Calculated properties

Formula	Space group	Method	Nearest neighbours (P–O) [Å]	Nearest neighbours (V–O) [Å]	Nearest neighbours (Sb–O) [Å]
O24 P6 Sb1 V5	No. 1	r2SCAN+U	1.50	1.91	2.22